With r2SCAN+rVV10, we obtain for the reaction [C7H7N]H* + Ru(EtCp)2 → [C7H7N]Ru(EtCp)* + EtCpH (Ru(EtCp)2 = bis(ethylcyclopentadienyl)ruthenium) at a full inhibitor layer of p-toluidine (bound by toluidine → C7H8N* + ½ H2; 1.9 per nm²) on bare Ru(0001) slab (1.57 nm² cell) (remark: not checked against measurements) a ΔE‡ relative to the separated reactants of 2.23 eV, a transition-state energy relative to the adsorbed state of 3.11 eV, a reaction energy with the products still adsorbed, referenced to the separated reactants of 2.16 eV and an overall energy change of reaction from isolated reactants to isolated products of 1.79 eV. With transition-state theory on r2SCAN+rVV10, we obtain for the reaction Mo(NMe2)4 → C8H23MoN4* + H* (by C-H scission; Mo(NMe2)4 = tetrakis(dimethylamido)molybdenum) at a full inhibitor layer of aniline (bound by aniline → C6H6N* + ½ H2; 2.7 per nm²) on bare W(110) slab (1.48 nm² cell, gas at 10 Pa) (remark: not checked against measurements; assumes that the H is carried off; the inhibitors move aside, over an unknown barrier; with estimated vibrations) a log₁₀ of the net reaction rate per surface site (s⁻¹) at 150 °C, side reactions ignored of -8.2, a log₁₀ of the net reaction rate per surface site (s⁻¹) at 250 °C, side reactions ignored of -7.8 and a log₁₀ of the net reaction rate per surface site (s⁻¹) at 350 °C, side reactions ignored of -7.5.